Compound; Space group; System; Method; Remark; Result
rutile SnO2; P42/mnm; Nb on Sn's site next to Sb on Sn's site; PBE0; -; binding energy of the complex for Nb_Sn^{+1} + Sb_Sn^{+1} → (Nb_Sn-Sb_Sn)^{+2} (energy cost of separating the pair) -0.30 eV
Cu2O; Pn-3m; Mg on Cu's site next to Zn on Cu's site; DFT (r2SCAN); the host may rearrange around Mg_Cu–Zn_Cu(0); binding energy of the complex for Mg_Cu^{0} + Zn_Cu^{0} → (Mg_Cu-Zn_Cu)^{0} (energy cost of separating the pair) 1.09 eV
baddeleyite (zirconia); -; C substitutional on O next to a N substitutional on O; hybrid DFT (HSE06); "C_O–N_O(+7) may not be converged; C_O(+6) may not be converged; a level of C_O–N_O may be missing"; binding energy of the complex for C_O^{+6} + N_O^{+1} → (C_O-N_O)^{+7} (energy cost of separating the pair) 0.41 eV
baddeleyite-type hafnium oxide; -; Si substitutional on Hf next to a Zr substitutional on Hf; PBE0; -; "binding energy of the complex for Si_Hf^{+1} + Zr_Hf^{0} → (Si_Hf-Zr_Hf)^{+1} (energy cost of separating the pair) 0.03 eV; binding energy of the complex for Si_Hf^{0} + Zr_Hf^{0} → (Si_Hf-Zr_Hf)^{0} (energy cost of separating the pair) 0.02 eV; binding energy of the complex for Si_Hf^{-1} + Zr_Hf^{0} → (Si_Hf-Zr_Hf)^{-1} (energy cost of separating the pair) 0.01 eV"